r2SCAN predicts that CsGaSe₂O₈ (No. 147) has an occupation n_4p per Se atom of 1.4, an occupied Se 4p band centre relative to the VBM of -5.17 eV, an occupation n_2p per O atom of 4.9 and an occupied O 2p band centre relative to the VBM of -2.04 eV.

r2SCAN predicts that SnSc₆Se₃S₂ (No. 12) has an ε_1 at 633 nm of -0.28 and an imaginary dielectric function ε_2(633 nm) of 9.4.

r2SCAN gives Y₆As₅F (No. 12) a reflectance (λ = 450 nm) of 32 %, a reflectance (λ = 550 nm) of 33 %, a reflectance (λ = 633 nm) of 27 % and a reflectance (λ = 650 nm) of 25 %.

r2SCAN gives intermetallic CoNi₅Pt₂ (No. 139) an interband contribution to ε_2 at 3 eV of 12 and an interband contribution to ε_2 at 5 eV of 5.5.

r2SCAN predicts that the barium gold silicide Ba₂AuSi₃ (No. 69) has a density of states at the Fermi energy including spin-orbit interaction of 0.17 per eV per atom.

r2SCAN gives the barium lead thorium oxide Ba₃Pb₂ThO₉ (No. 164) an effective mass of electrons of 0.30 m0.

r2SCAN gives intermetallic ScPdGa₄ (No. 63) an average net Bader charge per Sc atom of 1.54 e, an average net Bader charge per Pd atom of -1.14 e and an average net Bader charge per Ga atom of -0.10 e.

r²SCAN+rVV10 shifted to the HSE06 gap predicts that Cs2Rb2BeSb2 (R-3m) has a RI (long-wavelength limit) of 2.26, an ε_∞ of 5.13, an index of refraction at 589 nm of 2.74, a long-wavelength Δn of 0.282, a Δn at 589 nm of 0.669 and an E_onset (direct absorption, α = 1/μm) of 2.24 eV.

r²SCAN shifted to the HSE06 gap gives SrCu2O3 (Cmmm) a RI (long-wavelength limit) of 2.32, an ε_∞ of 5.37, an index of refraction at 589 nm of 2.50, a long-wavelength Δn of 0.954, a Δn at 589 nm of 1.260 and an E_onset (direct absorption, α = 1/μm) of 3.53 eV.

HSE06 predicts that the calcium gallium telluride CaGa₂Te₄ (No. 97) has a theoretical direct gap E_g^dir of 1.13 eV, a theoretical E_g (with SOC) of 0.58 eV and a theoretical minimum direct band gap with spin-orbit coupling of 1.13 eV.

r2SCAN predicts that Sc2ZrSi2 (P4/mbm) has an average interband contribution to Im(ε) in the 800–2500 nm range of 34.

r²SCAN+rVV10 shifted to the HSE06 gap predicts that SrCdGeCl6 (P42nm) has a refractive index at 589 nm (E ⊥ c) of 1.95 and a refractive index for 589 nm light polarised parallel to the c-axis of 1.97.

r²SCAN+rVV10 gives LiAgRuBr6 (P-31c) a ΔE_f of -0.67 eV per atom.

r²SCAN+rVV10 gives intermetallic Ba₄AuZn (No. 123) a NN Ba–Au separation of 3.42 Å and a NN Ba–Zn separation of 3.45 Å.

r2SCAN gives the calcium iridium zinc germanide Ca₂Ir₃ZnGe₄ (No. 115) a worst-axis resistivity scaling figure of merit ρ_0 × λ of 33.3 ×10⁻¹⁶ Ω m².

r2SCAN gives HfCo2Pd (P4/mmm) an average Bader volume of Hf of 12.3 Å³, an average Bader volume of Co of 13.2 Å³ and an average Bader volume of Pd of 17.3 Å³.